Task: estimate the r2SCAN-L result for a Fe atom occupying a Mo lattice site in Mg1 Mo1 N2 (space group P6_3/mmc) (substituted fraction x = 1/8).
Answer: substitutional energy 3.78 eV